Crystal, Symmetry, System, Method, Remark, Result, measured
D019 GeMn3, -, -, MS-PBEl, -, electronic density of states near the Fermi level (within about 0.2 eV) 0.636 states/eV per atom; DOS spin polarization near EF -13.33 %; maximum local spin moment 3.276 μ_B, "ordered moment = 2 μB (hexagonal, for Mn, neutron diffraction)"
Ge4Pd3Ru, "Pm, no. 6", "(001) biaxial strain, ε = +3%", WC, -, electronic density of states near the Fermi level (within about 0.2 eV) 0.432 states/eV per atom, -
AlMg2Pt, "P63/mmc, no. 194", -, HSE, -, V/N 17.7 A^3/atom, -
CO2, P42/mnm, at 8 GPa, MVS, doubtful, hole effective mass (harmonic mean over directions) 1.957 m₀, -
Mn6O, "P-31m, no. 162", -, vdW-DF-cx, -, ΔHf -0.30 eV atom⁻¹, -
TiRu3Al5, Imm2, at 2.5 GPa, r²SCAN, -, V/N 16.4 A^3/atom, -
Hf2Se6Sn, "P-31m, no. 162", -, BEEF-vdW, -, ΔHf -0.95 eV atom⁻¹, -
Pd3Sn4, R-3m, -, GGA-PBEsol, -, V/N 20.8 A^3/atom, -
3R-MoS2, R3m, -, r2SCAN50, -, theoretical band gap 3.65 eV, -
YF3, P63/mmc, -, LDA, -, theoretical band gap 7.33 eV, -
CoBiO, R-3m, -, SevenNet-0 (machine-learned potential), without LO-TO splitting, highest optical phonon frequency at Γ 488 cm⁻¹, -
Ca2CoO2S2Zn, "P3m1, no. 156", -, HSE, -, magnetic moment per atom 0.38 Bohr magnetons per atom, -